Computed values

formula	space group	system	theory	remark	result
Al2O3-on-In0.5Ga0.5As heterostructure with (110) substrate orientation	-	As atom (bonded to 2 Ga at 2.42 to 2.49 Å and 1 In at 2.56 Å; 0.8 Å into the In0.5Ga0.5As from the interface) in a stack	r2SCAN ΔSCF on HSE06 geometries	atoms' shifts narrowly missed their lab check; one small model of the interface; the alloy is an ordered stand-in	As 3d binding energy shift relative to the average inside the In0.5Ga0.5As layer -0.50 eV
CuAu-I ordered GaInAs2	P-4m2	arsenic-on-gallium antisite defect (AsGa), In and Ga in alternate (001) planes (the real alloy is mostly random), charge 0, atom: As with 4 As at 2.58 to 2.63 Å, part of the defect	HSE06 ΔSCF on r2SCAN geometries	such values missed their lab check; one k-point can split like atoms by about 0.3 eV	As 3d core-electron binding energy shift (ΔCEBE) relative to the pristine lattice 1.15 eV
wurtzite GaN	-	arsenic incorporated on the nitrogen sublattice (AsN), charge 0, atom: As with 4 Ga at 2.25 to 2.26 Å, part of the defect	r2SCAN ΔSCF	such values missed their lab check	As 3d binding energy minus that of arsenic substituting for gallium in charge state +2 -5.09 eV; initial-state As 3d binding-energy shift with respect to the As_Ga defect with charge +2 -5.17 eV; final-state component of the As 3d CLS (vs. As_Ga with q = +2) 0.08 eV
4H-SiC	-	hydrogen-arsenic pair (H(i)–As(Si)), 4H polytype, charge 0, on the Si site with 4 C at 1.88 to 1.89 Å, atom: As with 1 H at 1.89 Å and 4 C at 1.93 to 1.96 Å, part of the defect	HSE06 ΔSCF on r2SCAN geometries	such values missed their lab check	As 3d binding energy minus that of arsenic substituting for silicon in charge state +1 -0.69 eV
zinc-blende GaAs	F-43m	As on Ga's site next to interstitial H, charge +1, atom: As with 1 H at 1.53 Å, 3 Ga at 2.45 to 2.46 Å and 1 As at 3.05 Å, 1.5 Å from the defect	HSE06 ΔSCF on r2SCAN geometries	such values missed their lab check; one k-point can split like atoms by about 0.3 eV	As 3d core-electron binding energy shift (ΔCEBE) relative to the pristine lattice 0.32 eV
diamond cubic Si	Fd-3m	gallium-arsenic pair (GaSi–AsSi), charge 0, atom: As with 3 Si at 2.40 Å and 1 Ga at 2.49 Å, part of the defect	HSE06 ΔSCF on r2SCAN geometries	such values missed their lab check; one k-point can split like atoms by about 0.3 eV	As 3d binding energy minus that of arsenic substituting for silicon in charge state +1 -0.70 eV
diamond-cubic Ge	Fd-3m	carbon-arsenic pair (CGe–AsGe), at the measured lattice, charge -1, atom: As with 3 Ge at 2.46 to 2.47 Å and 1 C at 3.04 Å, part of the defect	r2SCAN ΔSCF	such values missed their lab check; one k-point can split like atoms by about 0.3 eV	As 3d binding energy minus that of arsenic substituting for germanium in charge state +1 -1.26 eV; initial-state As 3d binding-energy shift with respect to the As_Ge defect with charge +1 -1.30 eV; final-state component of the As 3d CLS (vs. As_Ge with q = +1) 0.04 eV
HfO2-on-GaAs heterostructure with (110) substrate orientation	-	As atom (bonded to 3 Ga at 2.45 to 2.51 Å; 0.6 Å into the GaAs from the interface) in a stack	HSE06 ΔSCF	atoms' shifts narrowly missed their lab check; one small model of the interface	As 3d binding energy shift relative to the average inside the GaAs layer -0.23 eV